With PBE, we obtain for AgTaO3 (silver tantalate) (R-3c) a ΔE_f of -1.98 eV per atom. With PBE+D3(BJ), we obtain for the (110) surface of SnSeS (Imma) (13.5 Å film) an electron affinity (EA) of 5.35 eV.